Simulation summary

Q: What does DFT (LDA) give for PbSn (F222) (-1% (100) biaxial strain)?
A: The near-Fermi-level density of states (DOS, window half-width ≈ 0.2 eV) is 0.522 states/eV per atom.

Task: estimate the DFT (PBEsol) result for Ru2AsS (Pmm2).
Answer: volume 15 Å³ per atom

Q: What does DFT (PBEsol) give for PTaO₄ (Cmmm) (uniaxially strained by +3% along [010])?
A: The lattice parameter a is 6.478 angstrom, the unit-cell edge length b is 6.751 angstrom, the c-axis length is 2.649 angstrom, the theoretical density is 7.912 g/cm^3, the avg. NN distance rNN is 1.785 angstrom and the shortest O–neighbor distance in the first coordination shell is 1.705 angstrom.

Q: What does PBE+D3(BJ) give for AlB3N4 (Pmm2) (at 3 GPa)?
A: The maximum first-shell bond length around boron is 1.582 angstrom and the relative change in volume ΔV/V0 is -6.777 %.

Task: estimate the PET-OMat-S (machine-learned potential) result for MnFePd₂ (P4/mmm) (remark: not the ground state).
Answer: second-order elastic constant C44 79.54 GPa, Poisson's ratio (Voigt–Reuss–Hill average) 0.331, speed of sound (longitudinal, polycrystalline) 4.498 km/s, speed of sound (shear waves, polycrystal) 2.261 km/s and elastic Debye temperature θD 310.3 K

Task: estimate the PET-MAD-S 1.6 (machine-learned potential) result for perovskite SrTaNO₂ (+1.2% (001) biaxial strain).
Answer: volume 13 Å³ per atom

Task: estimate the DFT (PBE) result for In3GaO6 (R3) (remark: doubtful).
Answer: total (electronic + ionic) dielectric constant 15

Task: estimate the PET-OMAD-S (machine-learned potential) result for VNbC₂ (Fd3̄m).
Answer: speed of sound (shear waves, polycrystal) 4.706 km/s and elastic Debye temperature θD 726.0 K